DFT results

Q: What does DFT-r2SCAN give for ScHfCu₂Ge₂ (P3m1)?
A: The C_abs/V of a small sphere in water (400–700 nm) is 12 μm²/μm³ and the C_abs/V of a small sphere in water (700–1350 nm) is 3.7 μm²/μm³.

Task: estimate the DFT-r2SCAN result for YBe₁₃ (Fm-3c).
Answer: C_abs/V of a small sphere in water (400–700 nm) 15 μm²/μm³ and C_abs/V of a small sphere in water (700–1350 nm) 8.3 μm²/μm³